Calculated properties

GGA-PBEsol gives P on B's site in BN [F-43m] (charge +1, 1 unpaired electron) a P–N interatomic distance (3 closest N neighbours) of 1.65 Å, a force constant k of the P–N stretch (3 nearest N atoms) of 23.2 eV/Å², a 4th shortest P–N interatomic distance of 1.74 Å and a spring constant along the line from phosphorus to the 4th closest nitrogen atom of 10.4 eV/Å².